Computed values

Calculations on Ge₂WF₈ (P-1) with r2SCAN+U+rVV10 yield a vibrational free energy at 50 K of 46 meV/atom, a vibrational free energy at 100 K of 42 meV/atom, a vibrational free energy at 200 K of 25 meV/atom, a vibrational free energy at 298 K of -1 meV/atom, a vibrational free energy at 600 K of -121 meV/atom and a vibrational free energy at 1000 K of -337 meV/atom. Calculations on C₂H₃KN₈O₂ (P-1) with r2SCAN+rVV10 yield a vibrational free energy at 50 K of 163 meV/atom, a vibrational free energy at 100 K of 162 meV/atom, a vibrational free energy at 200 K of 154 meV/atom, a vibrational free energy at 298 K of 143 meV/atom, a vibrational free energy at 600 K of 84 meV/atom and a vibrational free energy at 1000 K of -35 meV/atom. Calculations on BaGeN₂ (Cmce) with DFT-r2SCAN yield a vibrational free energy at 50 K of 61 meV/atom, a vibrational free energy at 100 K of 58 meV/atom, a vibrational free energy at 200 K of 45 meV/atom, a vibrational free energy at 298 K of 24 meV/atom, a vibrational free energy at 600 K of -78 meV/atom and a vibrational free energy at 1000 K of -269 meV/atom. With DFT-r2SCAN, we obtain for ZnCu₂GeTeS₃ (Cm) a vibrational free energy at 50 K of 34 meV/atom, a vibrational free energy at 100 K of 30 meV/atom, a vibrational free energy at 200 K of 11 meV/atom, a vibrational free energy at 298 K of -18 meV/atom, a vibrational free energy at 600 K of -150 meV/atom and a vibrational free energy at 1000 K of -384 meV/atom.